Task: estimate the SevenNet-l3i5 (machine-learned potential) result for C4Nb3Zr [No. 139].
Answer: incompressibility 271 GPa

Q: What does DFT-PBEsol give for BC3Ti3 [No. 123]?
A: The incompressibility is 231 GPa.

Task: estimate the DFT-PBEsol result for O4ScY7 [No. 5].
Answer: incompressibility 93 GPa

Task: estimate the PET-OMat-S (machine-learned potential) result for CoCuNi2 [No. 166].
Answer: incompressibility 181 GPa

Task: estimate the DFT-PBEsol result for Au7Si [No. 225].
Answer: incompressibility 163 GPa

Task: estimate the DFT-HSE06 result for AsBaRh2 [No. 166].
Answer: incompressibility 80 GPa

Task: estimate the DFT-PBEsol result for Hf2MoRu [P4/mmm].
Answer: incompressibility 193 GPa

Q: What does HSEsol give for LiRh2Ti [No. 123]?
A: The incompressibility is 163 GPa.

Q: What does PET-OMAD-S (machine-learned potential) give for Ba2Cd4GeSi3Sr2 [No. 107]?
A: The incompressibility is 41 GPa.

Q: What does PET-MAD-S 1.6 (machine-learned potential) give for CaCdPt2Sr [No. 44]?
A: The incompressibility is 70 GPa.

Task: estimate the vdW-DF3-opt2 result for Ag2CaTe2 [No. 164].
Answer: incompressibility 48 GPa

Q: What does EAM (force field) give for NiPt3Ti [No. 8]?
A: The incompressibility is 237 GPa.